DFT results

compound  space group  case  method  remark  conduction-band effective mass [m_e]
trigonal Hf1 Pt1 S6 Sn1  P312, No. 149  -  HISS  -  0.91
In4GaAs5  I-4  -  r2SCAN meta-GGA  doubtful: the gap is so narrow that the bands may be inverted  0.01
cubic Ca1 Co1 H6 Na1  F-43m, No. 216  -  TASK  -  0.72
orthorhombic Cu2 O2 Sc1 Se1 Te1 Y1  Imm2, No. 44  -  MS0  -  1.33
triclinic ordered GaAlSTe1.5Se0.5  P1, No. 1  -  MS1  -  0.51
monoclinic ordered W0.5Mo0.5S0.5Te0.5Se  Cm, No. 8  -  vdW-DF-C09  -  0.60
tetragonal Ir1 O4 Rb4  I4/m, No. 87  -  r2SCAN+D3(BJ)-ATM  not the ground state; doubtful  3.74
orthorhombic F6 Pb1 Sr2  Immm, No. 71  -  MGGAC  -  0.84
wolframite-type MgWO4  P2/c  -  DFT (PBEsol)  -  2.26
trigonal Br1 H1 I1 Y1  P-3m1, No. 164  two-dimensional crystal, 3L  r2SCAN+rVV10  -  1.31
cubic At1 H4 N1  P-43m, No. 215  -  r2SCAN meta-GGA  -  0.23
La2AlGaO6  P21/c  -  HSE06 hybrid DFT  -  0.58
tetragonal ordered Mg0.5Hg0.25Zn0.25S  I-42m, No. 121  -  r2SCAN+D3(BJ)-ATM+SOC  -  0.22
monoclinic Ag1 Fr2 Na1 S2  C2/m, No. 12  -  r2SCAN+rVV10  -  0.37
cubic Br3 Ca3 P1  Pm-3m, No. 221  -  LAK  -  0.45
monoclinic ordered In0.4Al0.6P0.4As0.6  C2, No. 5  -  r2SCAN+SOC  doubtful  0.33
orthorhombic ordered Ba0.25Sr0.75Se0.75Te0.25  Immm, No. 71  -  DFT (PBEsol)  doubtful  0.36
ZrSSe  P2/m  sheet, 2 layers  r2SCAN+rVV10  -  0.42
orthorhombic Bi1 Li6 O8 Ta1  Fmm2, No. 42  -  SCAN  -  1.06
Li2TlI3  P-4m2  -  HISS  -  0.45
Cu2CdSiTe4  Fmm2  -  HSE06 hybrid DFT  doubtful  0.12
Sn2PtS6  C2/m  sheet, 2 layers  r2SCAN+D3(BJ)  -  0.70
orthorhombic Bi1 In2 La1 O6  Pmn2_1, No. 31  -  r2SCAN meta-GGA  -  0.97
NiV2F12  P-1  -  rVV10  doubtful  6.18
orthorhombic Br1 Cs4 H3  Pmmm, No. 47  -  DFT-LDA  doubtful  0.57
tetragonal Li2 Mg1 O4 Ti1  I-4m2, No. 119  -  DFT (PBEsol)  doubtful  0.74
trigonal Cd5 Hg1 Te6  P31m, No. 157  -  r2SCAN meta-GGA  -  0.07
GaAl4AsSb4  Imm2  -  r2SCAN meta-GGA  -  0.13
rhombohedral Cl6 Na2 Zr1  R-3, No. 148  two-dimensional crystal, 3L  DFT-LDA  doubtful  2.11
monoclinic Hf1 S3  P2_1/m, No. 11  -  DFT-LDA  -  0.62
Zn5TeS2Se2  P1  -  WC  -  0.11
Zn6S5Te  C2  -  vdW-DF3-opt2  -  0.14